Compound  Symmetry  Case  Theory  Remark  Result
4H-SiC  -  antisite carbon on the silicon sublattice next to a scandium substitutional on silicon  HSE06  shallow levels aren't counted  upper limit of the stable charge-state range 1 e; lowest stable charge state -1 e
wurtzite GaN  -  carbon substitutional on nitrogen next to a fluorine substitutional on nitrogen  HSE06  shallow levels aren't counted  upper limit of the stable charge-state range 2 e; lowest stable charge state -1 e
m-ZrO2  -  interstitial oxygen  HSE06  shallow levels aren't counted  upper limit of the stable charge-state range 2 e; lowest stable charge state -2 e
tetragonal rutile SnO2  -  aluminum substitutional on tin next to an indium substitutional on tin  HSE06  Al_Sn–In_Sn(+2) can rearrange into a lower defect; the host may rearrange around Al_Sn–In_Sn(+2); shallow levels aren't counted  upper limit of the stable charge-state range 2 e
zinc-blende GaAs  F-43m  N on As's site next to Se on As's site  HSE06  shallow levels aren't counted  upper limit of the stable charge-state range 1 e
h-BN  -  aluminum substitutional on boron next to a beryllium substitutional on boron  HSE06  shallow levels aren't counted  upper limit of the stable charge-state range 1 e; lowest stable charge state -1 e
monoclinic ordered Hf0.5Zr0.5O2  Pc, no. 7  titanium substitutional on hafnium next to hydrogen in an interstitial position, ordered alloy  HSE06  shallow levels aren't counted  upper limit of the stable charge-state range 2 e; lowest stable charge state -3 e
monoclinic HfO2  P21/c, no. 14  nitrogen substitutional on oxygen next to lithium in an interstitial position  HSE06  N_O–Li_i(+6) may not be converged; shallow levels aren't counted  upper limit of the stable charge-state range 6 e
wurtzite AlN  P63mc, no. 186  gallium substitutional on aluminum next to a sulfur substitutional on nitrogen  HSE06  shallow levels aren't counted  upper limit of the stable charge-state range 1 e; lowest stable charge state -1 e
ZnTe  F-43m  interstitial H  HSE06  shallow levels aren't counted  upper limit of the stable charge-state range 1 e; lowest stable charge state -1 e
c-In2O3  -  gallium substitutional on indium next to a titanium substitutional on indium  HSE06  shallow levels aren't counted  upper limit of the stable charge-state range 2 e; lowest stable charge state 1 e
cuprite (Cu2O)  -  chlorine substitutional on oxygen next to a zinc substitutional on copper  HSE06  Cl_O–Zn_Cu(+2) is lower with its parts further apart; shallow levels aren't counted  upper limit of the stable charge-state range 2 e
HfSiO4  I41/amd  B on Si's site next to Si on Hf's site  HSE06  the host may rearrange around B_Si–Si_Hf(+2); shallow levels aren't counted  upper limit of the stable charge-state range 2 e
cubic diamond (C)  -  aluminum–vacancy pair  HSE06  shallow levels aren't counted  upper limit of the stable charge-state range 1 e
α-Al2O3  R-3c, no. 167  germanium substitutional on aluminum next to a titanium substitutional on aluminum  HSE06  shallow levels aren't counted  upper limit of the stable charge-state range 2 e; lowest stable charge state -4 e
CuAu-I ordered In0.5Ga0.5As  P-4m2, no. 115  arsenic–indium divacancy, ordered alloy  HSE06  shallow levels aren't counted  upper limit of the stable charge-state range 1 e; lowest stable charge state 0 e